At the WC level, Sc3CoCd (P63/mmc) shows a D(E) averaged from about 0.2 eV below to about 0.2 eV above EF of 1.237 states/eV per atom.